First-principles data

According to ωB97X-D3(BJ), gaseous SiMe3(acac)⁻ (doublet, anion of: (acetylacetonato)trimethylsilane) has a Hirshfeld spin population on the acetylacetonato ligand of 0.96.
According to ωB97X-D3(BJ), gaseous SiCl3(acac)⁻ (doublet, anion of: (acetylacetonato)trichlorosilane) has a Hirshfeld spin population on the acetylacetonato ligand of 0.97.